Compound, System, Method, Remark, Result
monoclinic hafnium(IV) oxide, "C_O-H_i complex, 3-fold Hf-coordinated O site, mean distance 2.08 Å, total magnetic moment 0 μB for q = +3 and 1 μB for q = +2, metastable configuration for q = +3", r²SCAN, it has rearranged away from the named sites; one charge is never the lowest (negative U), "generalized coordinate change ΔQ, charge states +3/+2 5.63 amu^½ Å; largest atomic displacement between the +3 and +2 charge states 0.77 angstrom"
β-trisilicon tetranitride, "point defect Zr_Si, net magnetization 0 μB (q = 0), 1 μB (q = -1)", DD-r²SCAN, -, "generalized coordinate change ΔQ, charge states 0/-1 1.82 amu^½ Å; largest atomic displacement between the 0 and -1 charge states 0.15 angstrom"
elemental silicon, "point defect Cl_Si, net magnetization 1 μB (q = +2), 0 μB (q = +1)", DD-r²SCAN, the spin is unsure; may be a broken-symmetry spin state, "generalized coordinate change ΔQ, charge states +2/+1 1.45 amu^½ Å; largest atomic displacement between the +2 and +1 charge states 0.19 angstrom"